Calculated properties

Q: What does PET-OMAD-S (machine-learned potential) give for a neutral Hf vacancy defect (site 3 of 3) in hafnium gallium carbide (Hf5Ga2C3) [P-1] (30-atom cell, chemical potentials of the pure elements)?
A: The E_f is 5.23 eV.

Task: estimate the PET-OMat-S (machine-learned potential) result for a neutral Ru vacancy defect in Ru2CoPtAl4 intermetallic [Cmmm] (32-atom cell, chemical potentials of the pure elements).
Answer: E_f 1.91 eV